Li3ErSb2 (#164) | r²SCAN | interband ε2 (3 eV): 14 | interband ε2 (5 eV): 11
Hf2Pd9Sn (#123) | r²SCAN | interband ε2 (0.5 eV): 9.3 | interband ε2 (0.75 eV): 15 | interband ε2 (1 eV): 35 | interband ε2 (1.25 eV): 29 | interband ε2 (1.5 eV): 35 | interband ε2 (2 eV): 31
Hf2TaAlB8 (#191) | r²SCAN | interband ε2 (3 eV): 15 | interband ε2 (5 eV): 9.2
Pd5Cu2Si (#55) | r²SCAN | interband ε2 (3 eV): 10 | interband ε2 (5 eV): 5.6
RhPdGaAl (P4mm) | r²SCAN | interband ε2 (3 eV): 10 | interband ε2 (5 eV): 6.4
Mg2ZnGa5 (Pbam) | r²SCAN | interband ε2 (3 eV): 8.1 | interband ε2 (5 eV): 1.9
HfTi3As2P2 (#156) | r²SCAN | interband ε2 (0.5 eV): 47 | interband ε2 (0.75 eV): 40 | interband ε2 (1 eV): 34 | interband ε2 (1.25 eV): 28 | interband ε2 (1.5 eV): 23 | interband ε2 (2 eV): 20
PdPtAuIn (Pmmm) | r²SCAN | interband ε2 (3 eV): 11 | interband ε2 (5 eV): 6.4
LaHfRh (#129) | r²SCAN | interband ε2 (3 eV): 15 | interband ε2 (5 eV): 9.6
Sc3IrGaAl2Ge2 (#38) | r²SCAN | interband ε2 (0.5 eV): 12 | interband ε2 (0.75 eV): 6.0 | interband ε2 (1 eV): 8.9 | interband ε2 (1.25 eV): 22 | interband ε2 (1.5 eV): 18 | interband ε2 (2 eV): 19
Mg5Ni (#51) | r²SCAN | interband ε2 (3 eV): 5.7 | interband ε2 (5 eV): 1.4
Sr2PtAu3Al4 (P-4m2) | r²SCAN | interband ε2 (0.5 eV): 70 | interband ε2 (0.75 eV): 65 | interband ε2 (1 eV): 45 | interband ε2 (1.25 eV): 26 | interband ε2 (1.5 eV): 21 | interband ε2 (2 eV): 14